Crystal & System & Functional & Remark & Thermochemical onset at 0 K [eV] \\
\hline
MoClBr3 + Cl⁻ channel of DEA to gaseous MoCl2Br3 & - & ωB97M-V//ωB97X-D3(BJ) & not checked against measurements & -1.92 \\
process e⁻ + CrO2Cl(NH2) → CrO2Cl + NH2⁻ (dissociative attachment, gas phase) & - & ωB97M-V//ωB97X-D3(BJ) & not checked against measurements; unsure, as CCSD(T) disagrees; the double hybrid and the other functionals disagree & 2.03 \\
gas-phase dissociative electron attachment e⁻ + Hf(MeCp)(NMe2)2 → Hf(NMe2)2⁻ + MeCp & - & r²SCAN-D4//ωB97X-D3(BJ) & not checked against measurements & 4.06 \\
the gas-phase dissociative electron attachment e⁻ + SbH2Ph → SbH2⁻ + Ph & - & CCSD(T)//ωB97X-D3(BJ) & not checked against measurements & 1.49 \\
polar dissociation of an isolated HfFCl molecule to HfCl⁺ and F⁻ by electron impact & - & ωB97M-V//ωB97X-D3(BJ) & not checked against measurements; spin-contaminated & 10.46 \\
gas-phase dissociative electron attachment e⁻ + As(tBu)Cl2 → AsCl2⁻ + tBu & - & PBE0-D3(BJ)//ωB97X-D3(BJ) & not checked against measurements; a ground state's spin is unsure & 0.69 \\
gas-phase dissociative ionization e⁻ + WO(OMe)2 → WO(OMe)⁺ + OCH3 + 2 e⁻ & - & ωB97M-V//ωB97X-D3(BJ) & not checked against measurements; a ground state's spin is unsure & 12.66 \\
gas-phase dissociative ionization e⁻ + YCl3(SMe2) → YCl3⁺ + Me2S + 2 e⁻ & - & PBE0-D3(BJ)//ωB97X-D3(BJ) & not checked against measurements & 11.70 \\
gas-phase dissociative electron attachment e⁻ + Sn(CH2SiMe3)Cl3 → Sn(CH2SiMe3)Cl2 + Cl⁻ & - & ωB97M-V//ωB97X-D3(BJ) & not checked against measurements & 0.19 \\
gas-phase dissociative electron attachment e⁻ + AlMe2(OSiH3) → AlMe2⁻ + SiH3O & - & B2GP-PLYP-D3(BJ)//ωB97X-D3(BJ) & not checked against measurements & 5.16 \\
gas-phase ion-pair formation e⁻ + AlCl2(SMe) → AlCl2⁺ + SMe⁻ + e⁻ & - & r²SCAN-D4//ωB97X-D3(BJ) & not checked against measurements & 9.87 \\
gas-phase ion-pair formation e⁻ + HfCl3(OtBu) → HfCl2(OtBu)⁺ + Cl⁻ + e⁻ & - & r²SCAN-D4//ωB97X-D3(BJ) & not checked against measurements & 8.66 \\
gas-phase dissociative ionization e⁻ + YCp2 → YCp⁺ + Cp + 2 e⁻ & - & ωB97M-V//ωB97X-D3(BJ) & not checked against measurements & 9.65 \\
dissociative ionization of gas-phase (COF)2 by electron impact to give CFCFO⁺ + O + 2e⁻ & parent molecule: oxalyl fluoride & B2GP-PLYP-D3(BJ)//ωB97X-D3(BJ) & this method's mean absolute error is over its lab check's limit & 17.98 \\
gas-phase ion-pair formation e⁻ + Si(SiMe3)Cl2 → SiCl2⁻ + SiMe3⁺ + e⁻ & - & PBE0-D3(BJ)//ωB97X-D3(BJ) & not checked against measurements & 6.88 \\
gas-phase dissociative ionization e⁻ + Ni(EtCp)H → Ni(EtCp) + H⁺ + 2 e⁻ & - & r²SCAN-D4//ωB97X-D3(BJ) & not checked against measurements & 16.81 \\